{"formula": "MgCu₅Zn₂", "sg": "Immm", "xc": "r2SCAN meta-GGA", "mean net atomic charge of Mg from Bader analysis [e]": 1.55, "mean net atomic charge of Cu from Bader analysis [e]": -0.25, "mean net atomic charge of Zn from Bader analysis [e]": -0.14}
{"formula": "Bi3MgZn2O8", "sg": "P-1", "xc": "r2SCAN meta-GGA", "average QTAIM atomic volume of Bi [Å3]": 19.3, "average QTAIM atomic volume of Mg [Å3]": 4.8, "average QTAIM atomic volume of Zn [Å3]": 11.2, "average QTAIM atomic volume of O [Å3]": 14.8}